{"formula": "monoclinic CuAg2Zn3", "sg": "#12", "xc": "DFT-r2SCAN", "worst-axis resistivity scaling figure of merit ρ_0 × λ [×10⁻¹⁶ Ω m²]": 9.41}